Mg$_4$Pt$_2$AgPd$_5$ in #12 / SCAN+rVV10 (remark: doubtful: it includes the strain energy of another functional's geometry) / mixing energy relative to Mg$_2$PtPd$_3$ and Mg$_2$PtAg$_3$ in the Cmmm structure -5.527 meV atom⁻¹